DFT results

r²SCAN predicts that Ni2AlSi3 [P-4m2] has a heat of formation of -0.48 eV/atom.